Computed values

[r2SCAN+U] trigonal YFeIrO6 (P-31c): dE_g/dP = -7.4 meV/GPa, calculated dE_g/d ln V = 1.21 eV, calculated derivative of the smallest direct gap with respect to ln V = 0.84 eV, normalized volume derivative of the magnetic moment, (V/M)(dM/dV) = 0.21, B = 164 GPa